Calculated properties

DFT (PBEsol) predicts that an orthorhombic NbNiAs(001) slab [Pnma] (3.6 Å film) has a density of states within about 0.2 eV of the Fermi energy of 1.046 states/eV per atom.
DFT (PBEsol) gives a slab model of the (100) surface of Sc2Pt2Ga (about 8 Å thick (on the ordered crystal's own axes), with In for the outermost Ga) a density of states within about 0.2 eV of the Fermi energy of 0.702 states/eV per atom.